Simulation summary

Crystal & Space group & Case & Theory & Remark & Result \\
\hline
TiW & Pm-3m & +2.4% [111] uniaxial strain & PBE & - & lattice parameter a 3.186 angstrom; ρ 11.91 g/cm^3; avg. NN distance r$_{NN}$ 2.739 angstrom; minimum first-shell distance around W 2.739 angstrom; distance from W to its farthest first-shell neighbor 2.818 angstrom; mean lateral strain ε$_{lat}$ -0.856 % \\
Co$_3$FeMn$_2$Ni$_6$ & Pmm2 & - & r2SCAN & doubtful: it includes the strain energy of another functional's geometry & formation energy from the elements -0.12 eV per atom \\
AgAu$_2$ & Immm & -4.5% (001) biaxial strain, out-of-plane dimension fixed & PBEsol & - & computed bandgap energy 0.00 eV \\
GeS$_4$Sn & - & freestanding sheet, constrained to the SnGeSe$_4$ lattice & HSE06 & - & computed bandgap energy 1.80 eV \\
rock-salt LuS & - & - & optB88-vdW & - & computed bandgap energy 0.00 eV \\
GeHf & P-3m1 & - & PBEsol & - & V/N 19.8 Å³ per atom \\
In$_2$MnPbTe$_4$ & I-42m & - & LAK & - & net magnetic moment μ 0.00 Bohr magnetons per atom \\
C$_4$NbTi$_3$ & Pmmm & (001) in-plane biaxial strain of +1.2% & GFN1-xTB (tight binding) & - & strain-induced change in total energy 4.230 meV per atom; average in-plane stress (tensile positive) 5.812 GPa \\
In$_4$SSe$_2$Te & P3m1 & - & SevenNet-l3i5+D3(BJ) (machine-learned potential) & - & V/N 30.5 Å³ per atom \\
Cd4Zn3Se7 & Imm2 & - & PBE & - & computed smallest direct gap 0.602 eV \\
Al$_2$GaN$_4$Y & P3m1 & constrained to the ScGaAl$_2$N$_4$ lattice & WC & - & conduction-band effective mass 0.25 m_e \\
GdTaP2Cl2 & R-3m & - & LDA+U & - & net magnetic moment μ 1.17 Bohr magnetons per atom \\
CsZnAs3O6 & R3 & - & r2SCAN & - & conduction-band effective mass 0.91 m_e \\
C$_2$Hf$_2$N$_3$Ti$_3$ & Imm2 & - & PBE & - & V/N 10.8 Å³ per atom \\
MoO$_6$W & P4cc & -2.4% (001) biaxial strain, out-of-plane dimension fixed & PBEsol & - & average in-plane stress (tensile positive) -4.961 GPa \\
NaLi2Bi3S6 & C2/m & - & PBEsol & - & conduction-band effective mass 0.25 m_e \\